DFT results

| Formula | Symmetry | System | Method | Result |
|---|---|---|---|---|
| Mo₂₀O₄₉ | P1 | - | r2SCAN+U | volume 17.8 Å³/atom |
| Ni₂Pd₃B | P4₃32 | double counting: fixed, bands: pbesol, kelvin: 600 | PBEsol+DMFT at 600 K with a fixed double counting, paramagnetic | paramagnet's gap by DMFT 0.0 eV; mass enhancement by DMFT 2.80; electronic heat capacity coefficient γ by DMFT, per formula unit 51.9 mJ/(mol K²); paramagnet's largest lasting local moment along one axis by DMFT 0.60 μB; largest instantaneous local moment along one axis by DMFT 1.05 μB |
| Y2Mg4C3Se | P-3m1 | - | DFT-r2SCAN | formation energy -0.48 eV/atom |
| CrRhGe | P6̄2m | - | DFT-r2SCAN | largest atomic moment 3.39 μB; magnetisation 0.33 T; size of the spin polarisation at Fermi level 31 %; lead of parallel spins over the best other order -172 meV per magnetic atom |